Compound & System & Theory & Remark & Effective coordination number of Sn & Maximum deviation of tin from its ideal crystallographic position [Å] & Mean bond distance around Ti [Å] & min. Ti bond length [Å] & Effective coordination number of Ti & Maximum deviation of titanium from its ideal crystallographic position [Å] \\
\hline
superlattice of alternating (110) layers of perovskite SrTiO3 and SrSnO3 & P21 phase, 1/1 stacking of cation planes, no applied stress & r²SCAN+rVV10 & not checked against measurements & 6 & 0.02 & 1.941 & 1.836 & 5.5 & 0.15 \\